Calculated properties

Formula; System; Theory; Remark; Energy of the segregated solute minus that of the solute on a substitutional site in bulk Ru [eV]
Nb segregated at the Σ7 (21-30)[0001] symmetric tilt grain boundary in hcp Ru; one Ru atom replaced by solute per 0.61 nm² of GB, 0.8 Å from the boundary plane; r2SCAN; this method missed its lab check; -0.58
Si at the Ru(0001)/TiN(111) coincidence interface with Ti-terminated TiN; solute at the most compressed of the Ru sites, 1.01 nm² of interface per solute, matching 16:13 surface unit cells, rotated 13.9°, TiN at 0.3% and 0.3% strain; r2SCAN; "not checked against measurements; an idealized interface, with no sites tried inside the TiN"; -0.20
Ru(0001)/β-Si3N4(0001) CSL heterointerface containing Ni; substitution at the most open Ru site, coverage one solute per 1.58 nm², 25 and 3 surface cells matched, relative rotation 30°, Si3N4 strained 2.6% and 2.6%; r2SCAN; "not checked against measurements; an idealized interface, with no sites tried inside the Si3N4"; -0.57